DFT results

We ran r2SCAN on an In atom (bonded to 5 O; to 6 O without the defect; 2.43 Å from the defect) at an O vacancy (charge 0; the missing O was bonded to 2 In, 1 Ga and 1 Zn; nearest metals In at 1.7 Å, Ga at 1.8 Å, Zn at 2.2 Å, In at 2.4 Å and In at 3.4 Å) in non-crystalline In–Ga–Zn oxide with [In]:[Ga]:[Zn] = 3:2:1 (remark: not checked against measurements; a learned potential made the glass; with the core hole its sign may differ) and found that its initial-state indium 1s core-electron binding energy minus its mean value in the film without defects is -0.05 eV and its initial-state contribution to the In 1s binding energy shift, referenced to the same atom with no defect present is 0.34 eV.
We ran r2SCAN on an In atom (bonded to 6 O; 3.97 Å from the defect) at an O vacancy (charge 0; the missing O was bonded to 4 In; nearest metals In at 1.9 Å, In at 2.3 Å, In at 2.6 Å, In at 2.6 Å and In at 2.8 Å) in non-crystalline In–Ga–Zn oxide with [In]:[Ga]:[Zn] = 3:1:1 (remark: not checked against measurements; a learned potential made the glass; it may ionize in a larger cell; with the core hole its sign may differ) and found that its initial-state indium 1s core-electron binding energy minus its mean value in the film without defects is -0.13 eV and its initial-state contribution to the In 1s binding energy shift, referenced to the same atom with no defect present is 0.23 eV.